Simulation summary

Compound  Symmetry  System  Theory  Remark  Result
Al5Si  Cmmm  -  r2SCAN  -  volume 15.5 Å³ per atom
ordered Sr$_{0.75}$Ca$_{0.25}$Si$_2$  No. 155  (10$\bar{1}$0) slab  r2SCAN  -  ionization energy 3.63 eV
Sc$_3$Ni$_2$Zn$_9$  No. 71  -  r2SCAN  -  resistivity at 300 K of a square wire 8 nm wide in r2SCAN, with any correction for spin-orbit coupling 40.9 μΩ cm; Drude lifetime of the electrons at 300 K in r2SCAN, with any correction for spin-orbit coupling 7.6 fs; phonon-limited resistivity at 77 K by Ziman's formula in r2SCAN, with any correction for spin-orbit coupling 6.63 μΩ cm; plasma energy in r2SCAN, with any correction for spin-orbit coupling 4.14 eV; rise of the phonon-limited resistivity with temperature at 300 K in r2SCAN, with any correction for spin-orbit coupling 0.355 % per K; ratio of the highest to the lowest resistivity by direction in r2SCAN, with any correction for spin-orbit coupling 1.38
Rb2SrSnTe4  I-42m  -  r²SCAN with the gap of HSE06, with independent particles  -  highest principal long-wave refractive index 2.46; energy of the single oscillator that stands for its dispersion 4.6 eV
Cu$_2$BeSnSe$_4$  No. 82  -  r²SCAN with the gap of HSE06, with independent particles  -  highest principal refractive index at 1550 nm 3.14
Ho(SH)S  No. 11  -  r2SCAN  4f moments left out  magnetic moment 0.00 μB per atom
CuAlTeSe  No. 9  -  r²SCAN+rVV10  -  magnetic moment 0.00 μB per atom
Fe$_7$Ni$_5$  No. 123  (100) slab  r2SCAN  -  surface energy 2.54 J/m²
MoRu$_3$  No. 187  (20$\bar{2}$1) slab  r2SCAN  -  surface energy 2.95 J/m²
TiV$_3$  No. 129  -  PBEsol  -  density 6.02 g/cm³; energy above competing phases 37 meV/atom; states at Fermi level 1.71 per eV per atom
Sr$_7$Bi$_3$O$_2$  No. 139  -  r²SCAN+rVV10  -  formation energy -1.72 eV per atom
Sr$_6$YRh(BO$_3$)$_6$  No. 148  -  HSE06  -  formation energy -2.83 eV per atom
In4Te3  Pnnm  -  PBEsol  -  density 6.42 g/cm³; energy above competing phases 2 meV/atom
CrSnSbO$_6$  No. 102  -  r²SCAN+U  -  calculated band gap 2.32 eV
NbVP  No. 62  (001) slab  r2SCAN  -  surface energy 2.48 J/m²
La$_2$CuSi  No. 38  (001) slab  r2SCAN  -  surface energy 0.57 J/m²
Ca$_5$MnO$_6$  No. 12  -  HSE06  -  calculated band gap 4.41 eV
Ca5(BO3)3F  Cm  -  r²SCANh  -  static dielectric constant 10.1
ordered Zr$_{0.25}$Ti$_{0.75}$N  No. 65  -  r²SCAN, at 300 K with vibrations  -  volume at 300 K with vibrations by r2SCAN 10.27 Å³ per atom
Hf$_2$TaMn$_3$  No. 194  (10$\bar{1}$2) slab  r2SCAN  -  surface energy 2.31 J/m²
ordered PtIn$_{0.5}$Ga$_{0.5}$  No. 11  -  r2SCAN  -  bulk modulus 134 GPa
chalcopyrite BeGeP$_2$  -  -  derived from AMSET without the carriers' screening of phonons (r²SCAN's bands fitted to HSE06's, with spin-orbit coupling), and from the phonons' Boltzmann equation (r²SCAN)  -  peak figure of merit with electrons at 600 K for the lattice scaled from 300 K 0.065
CaBe2Ge2-type ThNi$_2$P$_2$  -  -  r²SCAN+rVV10, with independent particles  -  film's extinction coefficient k at 365 nm 2.26; film's refractive index n at 365 nm 2.93
SmMn$_4$Al$_8$  No. 139  -  r2SCAN  4f levels left out  calculated band gap 0.00 eV